First-principles data

crystal, theory, remark, result
Fd-3m CoCr2O4(111) on P63/mmc WSe2(0001), r²SCAN+rVV10 with HSE06 band edges, -, valence band offset Ev(CoCr2O4) − Ev(WSe2) -1.07 eV; conduction band offset Ec(CoCr2O4) − Ec(WSe2) 1.37 eV
Ibam SiS2(010) on P4/nmm SrHBr(001), r²SCAN+rVV10 with HSE06 band edges, -, valence band offset Ev(SiS2) − Ev(SrHBr) 0.0243 eV; conduction band offset Ec(SiS2) − Ec(SrHBr) -0.876 eV
tetragonal CaHBr(001)/monoclinic Ga2O3(100), r²SCAN+rVV10 with HSE06 band edges, -, valence band offset Ev(CaHBr) − Ev(Ga2O3) 0.702 eV; conduction band offset Ec(CaHBr) − Ec(Ga2O3) 1.69 eV
hexagonal Mg3BN3(10-12)/tetragonal Ca2ZnN2(001), r²SCAN+rVV10 with HSE06 band edges, -, valence band offset Ev(Mg3BN3) − Ev(Ca2ZnN2) -0.706 eV; conduction band offset Ec(Mg3BN3) − Ec(Ca2ZnN2) 0.274 eV
trigonal CaMg2As2(10-11)/hexagonal ZnO(10-10), r²SCAN+rVV10 with HSE06 band edges, -, valence band offset Ev(CaMg2As2) − Ev(ZnO) 2.26 eV; conduction band offset Ec(CaMg2As2) − Ec(ZnO) 1.58 eV
Fm-3m KBr(100) on F-43m ErAuSn(100), r²SCAN+rVV10 with HSE06 band edges, 4f levels left out, valence band offset Ev(KBr) − Ev(ErAuSn) -4.81 eV; conduction band offset Ec(KBr) − Ec(ErAuSn) 0.677 eV
cubic LiAlSi(110)/tetragonal CuGaSe2(101), r²SCAN+rVV10 with HSE06 band edges, -, valence band offset Ev(LiAlSi) − Ev(CuGaSe2) 1.00 eV; conduction band offset Ec(LiAlSi) − Ec(CuGaSe2) 0.103 eV
cubic In2O3(100)/cubic BaS(100), r²SCAN+rVV10 with HSE06 band edges, -, valence band offset Ev(In2O3) − Ev(BaS) -1.80 eV; conduction band offset Ec(In2O3) − Ec(BaS) -2.26 eV